Simulation summary

* wurtzite-type GaN with lithium substituted on 12.5% and tantalum on 12.5% of the cation sites, stress-free, one quasi-random Ga36Li6Ta6N48 cell: r2SCAN+rVV10 average bond length of Li 2.019 angstrom